First-principles data

With r²SCAN+rVV10, we obtain for a surface Mo atom (bonded to 10 Mo, and to N of the adsorbate; 0.1 Å above the adsorbate-free surface's top heavy atom) beside intact adsorbed SiH2(NMe2)2 on clean Mo(110) surface (surface coverage 0.89 nm⁻²) a shortest Mo-Mo bond distance of 2.67 Å, an upper end of the Mo–Mo bond-length range of 3.24 Å and a Mo(surface)-N(adsorbate) bond distance of 2.33 Å.